First-principles data

trigonal Hf3TaAl2 (space group P-3m1)
functional: r2SCAN meta-GGA
volume: 19.0 Å³ per atom